## AgPd5Sc2 (space group Pbam)
r2SCAN, for the best-conducting or the mean polarisation results
remark: above a zero of ε1 at 0.85 eV that is too damped to count
lowest plasmon energy for the electric field along the most conductive direction or averaged over directions: 9.36 eV